Simulation summary

At the DFT-r2SCAN level, orthorhombic CuGa in No. 62 shows an enthalpy of formation of -0.05 eV/atom. According to r2SCAN+rVV10, a (100) slab of cubic K2O3Pb2 in No. 199 (another cut) has a specific surface energy of 0.70 J/m2. According to r2SCAN+rVV10, cubic BeS4Zn3 in No. 215 has a total magnetic moment per atom of 0.00 μB per atom. At the DFT-r2SCAN level, cubic CuMoTi2 in No. 225 shows a shear modulus of 66 GPa and a Young's modulus of elasticity of 176 GPa. According to r2SCAN+rVV10, perovskite LaLuO3 has a density of 8.29 g/cm³, an energy above the convex hull of competing phases of -18 meV per atom and an atomisation energy per atom of 7.32 eV/atom. According to DFT-PBEsol, a (021) slab of orthorhombic AgLaSi2 in No. 63 has a work function φ of 2.75 eV. According to DFT-HSE06, Zn4BeS5 in I-4m2 has an average volume per atom of 18.8 A^3/atom. As measured, O2Pb (Pbcn) has a density of 9.8 g/cm³ (α (columbite), X-ray). As measured, O2Pb (rutile, P42/mnm) has a cohesive energy of 232.3 kcal/mol. According to r2SCAN+rVV10, alpha-O2Pb has a density of 9.79 g/cm³, an energy above the convex hull of competing phases of -57 meV per atom and an atomisation energy per atom of 3.96 eV/atom. According to r2SCAN (on a learned potential's structures, which DFT didn't relax again where its forces were small, with any size correction from that potential's own relaxations), La3GaO6 in Cmc21 (ion: O, by: vacancy, directions: 3) has an activation barrier for oxygen vacancy migration in three dimensions of 1.30 eV. According to DFT-r2SCAN, Ba24Sn7OsO40 in I-4 (no spin) has a density of 5.99 g/cm³ and an atomisation energy per atom of 5.19 eV/atom. According to the study of doping limits (r2SCAN+rVV10, against HSE06's band edges), monoclinic HfS3Tl2 in No. 11 has an n-type Fermi-level limit below E_C of -0.11 eV and an E_pin(p-type) − E_VBM of -0.45 eV. At the DFT-PBEsol level, the (11-1) surface of GeSi2O6 in C2/c shows an ionization potential of 8.26 eV. According to DFT-r2SCAN, CaNiSi2O6 in C2/c has a shear modulus of 69 GPa and a Young's modulus of elasticity of 176 GPa. According to r2SCANh, Sr24Sb7(BO3)8As in P-3m1 has a total magnetic moment per atom of 0.00 μB per atom. According to r2SCAN+rVV10, orthorhombic Cd3STe2 in No. 43 has a shear modulus of 14 GPa and a Young's modulus of elasticity of 39 GPa. At the r2SCAN+rVV10, for its lowest face level, Cu4TeS3 in Pmn21 shows a γ_s of 0.56 J/m2 and a work function of 5.75 eV.